First-principles data

Compound	Symmetry	System	Method	Remark	Calculated bandgap energy [eV]
Pb2SnMgS4	P-1	-	optPBE-vdW	-	0.55
Na2BaSiSe4(100) surface	I-42m	film 7.4 angstroms in thickness	HSE06	-	3.19
Cs4Cl3Br	I4/mmm	(100) surface, 7.0 Å film	r²SCAN	-	5.06
Rb2AuCuTe2	C2/m	(010) surface, 8.1 Å film	r²SCAN	doubtful: the gap is so narrow that the bands may be crossed or inverted	0.14
EuFCl(100) surface	P4/nmm	film 10.1 angstroms in thickness	HSE06	-	2.31
SrNiSi2(10-10) surface	R-3m	film 4.5 angstroms in thickness	PBEsol	-	0.00
beta2-Na2ThF6(10-10) surface	-	film 15.6 angstroms in thickness	HSE06	-	8.54
Ti4InBiN2(11-20) surface	P-6m2	film 4.8 angstroms in thickness	HSE06	-	0.00
Ca4TeSF4	Cmmm	-	optB88-vdW	-	2.46
Au3Ag8	C2/m	-	HISS	-	0.00
Ti4MoBi(010) surface	C2/m	film 5.1 angstroms in thickness	HSE06	-	0.00
CdGaAsS(11-20) surface	R3m	film 12.1 angstroms in thickness	MS-B86bl	-	1.53